Q: What does PBEsol ΔSCF on r2SCAN+rVV10 geometries give for a surface Al atom (bonded to 4 O; 3.0 Å below the adsorbate-free surface's top heavy atom) beside reacted Hf(NEtMe)4 (turned into C12H33HfN4 (with H from the slab, on O)) on amorphous Al2O3 with 7.2 OH per nm² (coverage 0.45 per nm²) (remark: its lab check passed, but had no case like this; one small patch, and a learned potential made the glass; the surface is metastable, as it has a lower form; its calibration, in a metal, may not carry over; other products may be lower)?
A: The core-level Al 2p3/2 binding energy (from the vacuum level of the adsorbate-free surface, calibrated to one measured line) is 79.08 eV.